Calculations on monoclinic AgHg$_{2}$InTeSe$_{3}$ [Cm] with MS0 yield a mixing enthalpy with respect to I-42m AgHg$_{2}$InSe$_{4}$ and I-42m AgHg$_{2}$InTe$_{4}$ of 5.037 meV/atom.